First-principles data

Ra₂SrHf₂O₇ (I4/mmm), fixed Ba₂SrHf₂O₇ cell / HSE06 hybrid DFT / mean nearest-neighbour distance: 2.234 angstrom / ⟨d_NN⟩ (Ra site, 9-fold coordination): 2.896 angstrom
HfAu5Al (P4/mmm), on the lattice of HfPt5Al / r2SCAN meta-GGA / mean nearest-neighbour distance: 2.589 angstrom / average Au-site bond length (first coordination sphere): 2.803 angstrom
ZrRu₂Si (Fm-3m), -3% strain along the [001] axis, no transverse cell relaxation / r2SCAN meta-GGA / mean nearest-neighbour distance: 2.650 angstrom / shortest Ru nearest-neighbour distance: 2.650 angstrom / maximum distance from Ru to its first-shell neighbors: 2.650 angstrom
Mg₃Pb₄S₇ (R-3m), +2.25% strain along the [0001] axis, no transverse cell relaxation / r2SCAN meta-GGA / mean nearest-neighbour distance: 2.831 angstrom / shortest Mg nearest-neighbour distance: 2.691 angstrom / maximum distance from Mg to its first-shell neighbors: 2.728 angstrom
PtRu (R-3m), on the lattice of PtCu / r2SCAN meta-GGA / mean nearest-neighbour distance: 2.640 angstrom / ⟨d_NN⟩ (Ru site, 12-fold coordination): 2.681 angstrom
TaAu (Cmcm), on the lattice of TaPt / r2SCAN meta-GGA / mean nearest-neighbour distance: 2.702 angstrom / ⟨d_NN⟩ (Au site, 11-fold coordination): 2.810 angstrom
TiWCoCu (Pmmm), +2% uniaxial strain along [001], other dimensions held / r2SCAN meta-GGA / mean nearest-neighbour distance: 2.588 angstrom / shortest Ti nearest-neighbour distance: 2.588 angstrom / maximum distance from Ti to its first-shell neighbors: 2.748 angstrom
BaCa (Cmmm), fixed BaSr cell / r2SCAN meta-GGA / mean nearest-neighbour distance: 4.268 angstrom / ⟨d_NN⟩ (Ca site, 8-fold coordination): 4.270 angstrom
La₃Tl₃S₃TeSe₂ (Cm), [100], [010] shear strain component = +1.8% / r2SCAN meta-GGA / mean nearest-neighbour distance: 3.033 angstrom / shortest S nearest-neighbour distance: 2.855 angstrom / maximum distance from S to its first-shell neighbors: 2.905 angstrom
Ba₃SrZn₂P₂Sb₂ (Pm), fixed Ba₃SrZn₂As₂Sb₂ cell / r2SCAN meta-GGA / mean nearest-neighbour distance: 2.698 angstrom / average P-site bond length (first coordination sphere): 2.279 angstrom
BaSr₂AlO (P4/mmm), fixed BaSr₂InO cell / r2SCAN meta-GGA / mean nearest-neighbour distance: 2.848 angstrom / ⟨d_NN⟩ (Al site, 12-fold coordination): 3.754 angstrom
Ti₃C₂N (P-3m1), fixed Zr₃C₂N cell / r2SCAN meta-GGA / mean nearest-neighbour distance: 2.308 angstrom / ⟨d_NN⟩ (Ti site, 6-fold coordination): 2.338 angstrom
L12 AgCu₃, fixed PdCu₃ cell / r2SCAN meta-GGA / mean nearest-neighbour distance: 2.597 angstrom / ⟨d_NN⟩ (Ag site, 12-fold coordination): 2.597 angstrom
LuVO4 (I41/amd), on the lattice of BiVO4 / r2SCAN meta-GGA / mean nearest-neighbour distance: 1.844 angstrom / ⟨d_NN⟩ (Lu site, 8-fold coordination): 2.435 angstrom
LaYAgAl (P4mm), fixed LaYAgZn cell / r2SCAN meta-GGA / mean nearest-neighbour distance: 3.105 angstrom / ⟨d_NN⟩ (Al site, 13-fold coordination): 3.342 angstrom
CoNiGeSi (Pmn2₁), fixed IrNiGeSi cell / r2SCAN meta-GGA / mean nearest-neighbour distance: 2.356 angstrom / ⟨d_NN⟩ (Co site, 10-fold coordination): 2.605 angstrom